{"formula": "Nb2O5", "sg": "P2/m, #10", "xc": "GGA-PBEsol", "formation energy from the elements [eV atom⁻¹]": -2.7, "measured": "formation enthalpy = -2.812 eV/atom (high-temperature form, 298 K)"}